Cr4C5 in I4/m | PBEsol+DMFT | maximum long-time d-shell magnetic moment in the paramagnetic phase 0.253 Bohr magnetons | largest instantaneous d-shell moment m_inst 1.846 Bohr magnetons | ratio of the quasiparticle effective mass to the band mass 1.256
β-RuP4 | hybrid DFT (HSE06) | computed bandgap 1.94 eV [experiment: band gap 0.64 eV (h, triclinic, powder, 400 to 550 K, thermal gap, twice the resistivity activation energy, resistivity vs temperature)]
TiMn2Ga in Fm-3m, +2.4% biaxial strain in the (001) plane, other dimensions held | DFT-PBEsol (remark: doubtful) | density of states within about 0.2 eV of the Fermi energy 0.571 states/eV per atom | mean Fermi velocity ⟨vF⟩ 1.820 10⁵ m/s | DOS spin polarization near EF -80.55 % | largest on-site spin moment 1.838 Bohr magnetons | energy difference ΔE with respect to the unstrained lattice 17.13 meV/atom | avg. in-plane stress (+ = tension) 8.640 GPa
YOsGe3 in I4mm | DFT (r2SCAN) | density of states within about 0.2 eV of the Fermi energy 0.337 states/eV per atom